According to r2SCAN meta-GGA, a neutral Ra-on-Hf antisite defect in HfRaO3 (Pm-3m) (35 atoms per supercell, pure elements as reference) has a formation energy of 12.12 eV.

At the r2SCAN meta-GGA level, the (010) surface plane of InCdAgSe3 (Cm) (d_slab = 4.3 Å) shows an electron affinity of 3.88 eV.

At the DFT-LDA level, P substituting for Se (next to 1 As and 1 Se) in As2Se5 (Fdd2) (1 in 20) shows a calculated gap between filled and empty levels of 0.364 eV.

According to r2SCANh, Ti substituting for Sb in KSbO3 (Fd-3m) (1 in 8) has a calculated widest gap near the Fermi level of 2.466 eV, a net spin moment of the cell of 1 μB and a largest spin moment on one atom of 0.148 μB.

According to SevenNet-0 (machine-learned potential), Ca2Zn2PS2Cl (Imm2) has a highest zone-centre vibration of the computed cell of 391.2 cm⁻¹.

According to TM, In3La9O2 (P-3m1) has a density of states within about 0.4 eV of the Fermi level of 0.966 states/eV per atom.

At the HSE06 hybrid DFT level, the (001) surface plane of Al6AuPd5 (P2/m) (d_slab = 6.5 Å) shows a calculated band gap of 0.00 eV.

At the HSEsol+SOC level, the (110) surface plane of PbNiTh (F-43m) (d_slab = 9.3 Å) shows an electron affinity of 3.35 eV.

According to SevenNet-l3i5 (machine-learned potential), Np4S3O (Pm-3m) has a formation energy of -1.41 eV per atom.

At the DFT (PBEsol) level, InMo3S3 (P6_3/m) shows a lowest optical phonon at the zone centre (negative if imaginary) of 35.71 cm⁻¹.

According to HSEsol, Cd-site Pb in orthorhombic SnCd2O4 (sublattice concentration 1/8) has a calculated widest gap near the Fermi level of 1.758 eV and a calculated gap between filled and empty levels of 1.758 eV.

At the r2SCAN meta-GGA level, As-site Te (next to 1 Al and 3 Ga) in Al3Ga5As8 (P-4m2) (sublattice concentration 1/32) shows a calculated widest gap near the Fermi level of 1.366 eV and a calculated gap between filled and empty levels of 0.000 eV.

At the HSE12 level, ZnCo2Hf2 (Immm) shows a calculated band gap of 0.00 eV.

According to MACE-MPA-0 (machine-learned potential), the (010) surface plane of CoUGe (Pnma) (d_slab = 6.5 Å) has a surface energy of 1.52 J/m².

At the PBEsol+DMFT level, Sn-site Al (5-fold site) in Sn3ZnRh4Sr2 (P-4m2) (16.7% Al doping) shows a largest lasting moment of a d shell in the paramagnet of 0.042 μB and a largest instantaneous moment of a d shell of 1.115 μB.

According to optB88-vdW, a thin film exposing the (010) face of Pt2MoSi2Ge (thickness t ≈ 9 Å (ordered-cell indices), Ni substitution at the outermost Si sites) has a density of states within about 0.2 eV of the Fermi level of 0.980 states/eV per atom.